Computed values

[DFT-HSE06] V_P near the Al2O3/InP(001) interface with In termination, depth 2.0 Å into InP from interface 1 (top cation-terminated InP(001)/Al2O3 interface), bonded to 4 In (remark: one site in one model; one charge is only metastable; includes a wider rearrangement of the stack; this method missed its lab check; includes rebonding): trap energy ET − Ev in InP band-edge reference, vertical transition +2 → +1 = 1.03 eV, reorganisation energy released in charge state +1 after vertical charge transition from +2 = 1.64 eV, mass-weighted structural difference between the equilibrium geometries in charge states +2 and +1 = 31.9 amu^½ Å